Simulation summary

PBEsol run on the Σ41 (443)[1-10] symmetric tilt grain boundary in diamond-cubic Si (remark: from thin grains and few k-points, so it can be tenths of an eV off; the cell has a built-in field) finished: highest occupied level relative to the bulk VBM = -0.04 eV, lowest empty level relative to the bottom of the bulk conduction band = -0.02 eV
PBEsol run on Σ17 (410)[001] symmetric tilt grain boundary in rutile SnO2 (remark: from thin grains and few k-points, so it can be tenths of an eV off; the two grains' band edges are offset, which narrows the gap; a lower structure may exist; may depend on the cell's size) finished: highest occupied level relative to the bulk VBM = 0.06 eV, lowest empty level relative to the bottom of the bulk conduction band = 0.12 eV
PBEsol run on monoclinic ZrO2 with a (111) twin boundary (remark: from thin grains and few k-points, so it can be tenths of an eV off; the two grains' band edges are offset, which narrows the gap) finished: highest occupied level relative to the bulk VBM = 0.19 eV, lowest empty level relative to the bottom of the bulk conduction band = 0.14 eV
r2SCAN run on Σ5 (310)[001] symmetric tilt grain boundary in rutile TiO2 (remark: from thin grains and few k-points, so it can be tenths of an eV off; may depend on the cell's size) finished: highest occupied level relative to the bulk VBM = -0.12 eV, lowest empty level relative to the bottom of the bulk conduction band = 0.05 eV
r2SCAN run on Σ21 (4-21)[11-2] symmetric tilt grain boundary in diamond-cubic C (remark: from thin grains and few k-points, so it can be tenths of an eV off; the cell has a built-in field) finished: highest occupied level relative to the bulk VBM = -0.22 eV, lowest empty level relative to the bottom of the bulk conduction band = -0.18 eV
r2SCAN run on Σ11 (441)/(-2-25)[1-10] asymmetric tilt grain boundary in rock-salt MgO (remark: from thin grains and few k-points, so it can be tenths of an eV off; the two grains' band edges are offset, which narrows the gap) finished: highest occupied level relative to the bulk VBM = 0.41 eV, lowest empty level relative to the bottom of the bulk conduction band = -1.47 eV
PBEsol run on monoclinic HfO2 with a (-131) twin boundary (remark: from thin grains and few k-points, so it can be tenths of an eV off) finished: highest occupied level relative to the bulk VBM = -0.04 eV, lowest empty level relative to the bottom of the bulk conduction band = 0.14 eV
r2SCAN run on Σ43 (335)[1-10] symmetric tilt grain boundary in diamond-cubic Ge (remark: from thin grains and few k-points, so it can be tenths of an eV off; may depend on the cell's size) finished: highest occupied level relative to the bulk VBM = -0.22 eV, lowest empty level relative to the bottom of the bulk conduction band = -0.11 eV